crystal	space group	functional	remark	product ρλ of resistivity and mean free path (constant mean free path, along a) [×10⁻¹⁶ Ω m²]	product ρλ of resistivity and mean free path (constant mean free path, along c) [×10⁻¹⁶ Ω m²]	product ρλ of resistivity and mean free path (constant mean free path, averaged over directions) [×10⁻¹⁶ Ω m²]
NbRh3	P6_3/mmc	LAK	not checked against measurements	9.85	8.06	9.17